Computed values

1. one Ni atom on free-standing single-layer trigonal-prismatic (1H) MoS$_{2}$ with one top-face S vacancy, at 4% biaxial tensile strain: RPBE on r2SCAN+rVV10 geometries (remark: the same calculation in r2SCAN+rVV10 missed its lab check) −ΔE$_{ads}$ at the most stable site, relative to the free atom 3.82 eV, transition-state energy relative to the isolated atom, for passage through the sheet -1.12 eV, energy relative to an adatom on the pristine sheet at its deepest site -1.00 eV, energy at the through-sheet saddle point with respect to an adatom on the defect-free sheet 1.70 eV
2. lone strontium adatom on suspended monolayer graphene with a subnanometre one-ring pore (six C atoms removed) whose 6 edge atoms are each capped by one hydrogen atom: rev-vdW-DF2 on r2SCAN+rVV10 geometries (remark: the same calculation in r2SCAN+rVV10 missed its lab check) −ΔE$_{ads}$ at the most stable site, relative to the free atom 1.01 eV, transition-state energy relative to the isolated atom, for passage through the sheet 0.71 eV, energy relative to an adatom on the pristine sheet at its deepest site -0.08 eV, energy at the through-sheet saddle point with respect to an adatom on the defect-free sheet 1.64 eV
3. single Ir atom on freestanding InSe monolayer with one Se vacancy in the top Se layer: rev-vdW-DF2 on r2SCAN+rVV10 geometries (remark: the same calculation in r2SCAN+rVV10 missed its lab check) −ΔE$_{ads}$ at the most stable site, relative to the free atom 7.13 eV, transition-state energy relative to the isolated atom, for passage through the sheet -4.07 eV
4. copper (Fm$\bar{3}$m, no. 225), Mo-S complex formed by replacing two Cu atoms with one Mo and one S, cell with 108 lattice sites, actual separation 4.53 Å, nominal site separation 4.37 Å, 2 mutual host neighbours: DFT-r2SCAN (remark: this method missed its lab check on indium's pairs in Cu and Ag; the interaction reaches far, so further shells and periodic images may matter) E$_{b}$ (positive if bound) 0.087 eV